DFT results

DFT (PBEsol) predicts that a (110) slab of Al₂AuSc₃ (thickness ≈ 10 Å) has a work function of 3.72 eV.

DFT (r2SCAN) predicts that AlPt₂ScCa (I-4m2) has a volume of 20.4 Å³/atom.

DFT (r2SCAN) predicts that TlKI₂ (11-20) (R-3m) (slab thickness = 7.4 Å) has an ionization potential of 5.21 eV.

SevenNet-0 (machine-learned potential) gives TiZrHfCo₆Si₆ (Fmm2) a shear modulus (Hill average) of 47.38 GPa, a Young's modulus (Hill average) of 130.4 GPa, a highest zone-centre vibration of the computed cell of 498.2 cm⁻¹, an energy of mixing from Co6HfZr2Si6 and Co6HfTi2Si6 in the Fmmm structure of 0.357 meV/atom, a Poisson's ratio (Hill average) of 0.376 and a longitudinal speed of sound in a polycrystal of 5.834 km/s.

DFT (PBEsol) predicts that a (001) film of Mn3Co2 (about 9 Å thick ({11-21} on the underlying hexagonal axes), with Ni for the outermost Co) (remark: doubtful) has a mean distance to the nearest neighbour of 2.321 Å, a height between the outermost atoms of 8.094 Å and a distance from a replaced site to the nearest atom of the rest of the film of 2.263 Å.

DFT (PBEsol) predicts that Ti substituting for Hf in HfZrN2 (P-6m2) (1 in 9) has a density of states within about 0.4 eV of the Fermi level of 0.265 states/eV per atom.

hybrid DFT (HSE06) gives VKCl₆ (110) (F-43m) (slab thickness = 13.6 Å) a surface energy of 0.02 J/m2.

PET-OMat-S (machine-learned potential) predicts that CuNi₈ (I4/mmm) has a volume of 10.9 Å³/atom.